First-principles data

Calculations on AgMgBeAlTe₄ in I4̄ with a fit to the RPA's screening (on r²SCAN's bands) yield an inverse screening radius of 1.15 Å⁻¹.
With a fit to the RPA's screening (on r²SCAN's bands), we obtain for CsLiBe₂I₃BrCl₂ in P1 an inverse screening radius of 1.19 Å⁻¹.
With a fit to the RPA's screening (on r²SCAN's bands), we obtain for BaMg(TeO3)2 in Pnma an inverse screening radius of 1.30 Å⁻¹.
Calculations on MgSiO₃ post-perovskite with a fit to the RPA's screening (on r²SCAN's bands) yield an inverse screening radius of 1.56 Å⁻¹.
Calculations on PbHfO₄ in Cmmm with a fit to the RPA's screening (on r²SCAN's bands) yield an inverse screening radius of 1.38 Å⁻¹.
Calculations on Zn₄Sn₃O₁₀ in C2/m with a fit to the RPA's screening (on r²SCAN's bands) yield an inverse screening radius of 1.39 Å⁻¹.
With a fit to the RPA's screening (on r²SCAN's bands), we obtain for cubic double perovskite Sr₂AlTaO₆ an inverse screening radius of 1.47 Å⁻¹.
Calculations on Cs₂LiVO₄ in Cmc2₁ with a fit to the RPA's screening (on r²SCAN's bands) yield an inverse screening radius of 1.31 Å⁻¹.
With a fit to the RPA's screening (on r²SCAN's bands), we obtain for Rb₃Ca₂VMo₂O₁₂ in C2 an inverse screening radius of 1.33 Å⁻¹.
With a fit to the RPA's screening (on r²SCAN's bands), we obtain for BeAl₂SiAs₄ in I4̄ an inverse screening radius of 1.21 Å⁻¹.
With a fit to the RPA's screening (on r²SCAN's bands), we obtain for MgGa₂Te₄ in R3̄m an inverse screening radius of 1.17 Å⁻¹.
With a fit to the RPA's screening (on r²SCAN's bands), we obtain for In7AlAs8 in F-43m an inverse screening radius of 1.16 Å⁻¹.
With a fit to the RPA's screening (on r²SCAN's bands), we obtain for MgNb2O4 in Pnnm an inverse screening radius of 1.41 Å⁻¹.
With a fit to the RPA's screening (on r²SCAN's bands), we obtain for Ba₇Cd₂Zn₄Hf₄O₂₁ in C2/m an inverse screening radius of 1.37 Å⁻¹.
Calculations on LiAgAl₂Te₄ in I4̄ with a fit to the RPA's screening (on r²SCAN's bands) yield an inverse screening radius of 1.14 Å⁻¹.
With a fit to the RPA's screening (on r²SCAN's bands), we obtain for TiTeSe2O8 in Ibca an inverse screening radius of 1.32 Å⁻¹.
Calculations on Mg₃P₂ in Pn3̄m with a fit to the RPA's screening (on r²SCAN's bands) yield an inverse screening radius of 1.15 Å⁻¹.
Calculations on AlN in P3m1 with a fit to the RPA's screening (on r²SCAN's bands) yield an inverse screening radius of 1.38 Å⁻¹.
Calculations on ZnGa2GeN4 in P-42m with a fit to the RPA's screening (on r²SCAN's bands) yield an inverse screening radius of 1.43 Å⁻¹.
Calculations on OsSiTe in P2₁/c with a fit to the RPA's screening (on r²SCAN's bands) yield an inverse screening radius of 1.39 Å⁻¹.
With a fit to the RPA's screening (on r²SCAN's bands), we obtain for BeAl₂SiN₄ in Pc an inverse screening radius of 1.44 Å⁻¹.
With a fit to the RPA's screening (on r²SCAN's bands), we obtain for NH4In8(PH4)I10 in Pm an inverse screening radius of 1.11 Å⁻¹.
Calculations on TiO(SeO₃) in P2₁2₁2₁ with a fit to the RPA's screening (on r²SCAN's bands) yield an inverse screening radius of 1.34 Å⁻¹.
With a fit to the RPA's screening (on r²SCAN's bands), we obtain for TlAlO2 in R32 an inverse screening radius of 1.29 Å⁻¹.